First-principles data

Calculations on Si-site Al (site 1 of 3) in monoclinic ordered Sn1.5Si1.5N4 (No. 6) (1 out of 6) with r2SCAN yield a total spin moment m_s of the cell of 1 Bohr magnetons and a maximum site-projected spin moment of 0.182 Bohr magnetons.
With PBEsol, we obtain for the neutral Al self-interstitial in monoclinic LiAlW2O8 (No. 3) (24 atoms per supercell) a total spin moment m_s of the cell of 0.972 Bohr magnetons and a maximum site-projected spin moment of 0.096 Bohr magnetons.
With PBE, we obtain for a neutral Zn-site vacancy in trigonal Mg2CdZnO4 (No. 156) (32 atoms per supercell) (remark: doubtful: the moment doesn't fit the electron count, so bands are partly filled on this k-mesh) a total spin moment m_s of the cell of 1.699 Bohr magnetons and a maximum site-projected spin moment of 0.280 Bohr magnetons.
With PBE, we obtain for Zr-site Ta in t-ZrO2 (doped with 25% tantalum) a total spin moment m_s of the cell of 0.965 Bohr magnetons and a maximum site-projected spin moment of 0.310 Bohr magnetons.
Calculations on P-site Se in cubic Mg3P2 (No. 224) (doped with 6.25% selenium) with HSE06 (remark: doubtful) yield a total spin moment m_s of the cell of 0.000 Bohr magnetons and a maximum site-projected spin moment of 0.000 Bohr magnetons.
With PBE, we obtain for a neutral Ta-site vacancy in tetragonal ScSi2TaO8 (No. 119) (48 atoms per supercell) (remark: doubtful) a total spin moment m_s of the cell of 4.999 Bohr magnetons.
With PBE+D3, we obtain for a neutral Sb-on-S antisite (next to 1 Bi and 2 Sb) in a sheet of BiSbS3 (20-atom cell) a total spin moment m_s of the cell of 1 Bohr magnetons and a maximum site-projected spin moment of 0.125 Bohr magnetons.
Calculations on a neutral Zn vacancy in CdZnO2 (Cm) (under +3% of biaxial strain in the (10-10) plane (on the ordered crystal's own axes), 36-atom cell) with LDA (remark: doubtful: the moment doesn't fit the electron count, so bands are partly filled on this k-mesh) yield a total spin moment m_s of the cell of 1.811 Bohr magnetons and a maximum site-projected spin moment of 0.281 Bohr magnetons.
With r2SCAN, we obtain for P substituting for O in TeO2 (P43212) (1 in 16) a total spin moment m_s of the cell of 1 Bohr magnetons and a maximum site-projected spin moment of 0.336 Bohr magnetons.
Calculations on a neutral As-site vacancy in rhombohedral ordered AlP0.75As0.25 (No. 160) (32 atoms per supercell) with PBE (remark: doubtful) yield a total spin moment m_s of the cell of 0.921 Bohr magnetons.
Calculations on Ge substituting for As in LuAsO4 (I41/amd) (1 in 8) with PBEsol yield a total spin moment m_s of the cell of 1 Bohr magnetons and a maximum site-projected spin moment of 0.128 Bohr magnetons.
Calculations on V substituting for Ti in BaSrTi2O6 (I4mm) (1 in 6) with PBEsol (remark: doubtful: the moment doesn't fit the electron count, so bands are partly filled on this k-mesh) yield a total spin moment m_s of the cell of 0.787 Bohr magnetons and a maximum site-projected spin moment of 0.553 Bohr magnetons.